Calculated properties

a-InGaZnO<sub>4</sub> at a low density of 4.75 g/cm³, Ga atom (bonded to 4 O; 2.84 Å from the defect) at interstitial H (charge -1; as H on metal; nearest metals In at 1.7 Å, Ga at 2.8 Å, Ga at 3.5 Å and Zn at 3.7 Å) by LAK on r2SCAN geometries (remark: such values missed their lab check; a learned potential made the glass; usually not the lowest form at this charge; the sign means little, as η is near 1) → C_Q (e²qQ/h) of ⁷¹Ga 22.6 MHz